Simulation summary

ZrMg$_{4}$ in I4/mmm, no. 139 by r²SCAN (remark: metallic, and in good metals electrons carry most of the heat) => Pugh's ratio B/G 1.50, longitudinal elastic wave velocity (v$_{l}$) 5.79 km/s, transverse sound velocity 3.43 km/s, mean sound speed 3.80 km/s, T$_{D}$ 402 K, κ$_{min}$ 0.89 W m-1 K-1
Ag$_{2}$CaTe$_{2}$ in P$\bar{3}$m1, no. 164 by r2SCAN+rVV10 => Pugh's ratio B/G 3.05, longitudinal elastic wave velocity (v$_{l}$) 3.37 km/s, transverse sound velocity 1.61 km/s, mean sound speed 1.81 km/s, T$_{D}$ 179 K, κ$_{min}$ 0.41 W m-1 K-1
AgY$_{6}$Te$_{5}$ in C2/m, no. 12 by r2SCAN+rVV10 (remark: metallic, and in good metals electrons carry most of the heat) => Pugh's ratio B/G 1.78, longitudinal elastic wave velocity (v$_{l}$) 4.13 km/s, transverse sound velocity 2.34 km/s, mean sound speed 2.60 km/s, T$_{D}$ 253 K, κ$_{min}$ 0.52 W m-1 K-1
GaInTeO$_{6}$ in P$\bar{3}$1c, no. 163 by r²SCAN => Pugh's ratio B/G 2.10, longitudinal elastic wave velocity (v$_{l}$) 6.60 km/s, transverse sound velocity 3.56 km/s, mean sound speed 3.98 km/s, T$_{D}$ 526 K, κ$_{min}$ 1.5 W m-1 K-1
Ga$_{3}$Ir$_{4}$V in I4/mmm, no. 139 by r²SCAN (remark: metallic, and in good metals electrons carry most of the heat) => Pugh's ratio B/G 2.75, longitudinal elastic wave velocity (v$_{l}$) 4.94 km/s, transverse sound velocity 2.45 km/s, mean sound speed 2.75 km/s, T$_{D}$ 340 K, κ$_{min}$ 0.95 W m-1 K-1
Sn$_{4}$Pd$_{3}$ in C2/m, no. 12 by r²SCAN (remark: metallic, and in good metals electrons carry most of the heat) => Pugh's ratio B/G 2.89, longitudinal elastic wave velocity (v$_{l}$) 4.08 km/s, transverse sound velocity 1.99 km/s, mean sound speed 2.23 km/s, T$_{D}$ 242 K, κ$_{min}$ 0.60 W m-1 K-1
FeMn$_{3}$O$_{8}$ in R$\bar{3}$m, no. 166 by r2SCAN+U+rVV10 => Pugh's ratio B/G 1.59, longitudinal elastic wave velocity (v$_{l}$) 5.62 km/s, transverse sound velocity 3.28 km/s, mean sound speed 3.64 km/s, T$_{D}$ 497 K, κ$_{min}$ 1.4 W m-1 K-1
Pd$_{5}$LaGe$_{2}$ in Immm, no. 71 by r²SCAN (remark: metallic, and in good metals electrons carry most of the heat) => Pugh's ratio B/G 3.04, longitudinal elastic wave velocity (v$_{l}$) 4.52 km/s, transverse sound velocity 2.16 km/s, mean sound speed 2.43 km/s, T$_{D}$ 277 K, κ$_{min}$ 0.72 W m-1 K-1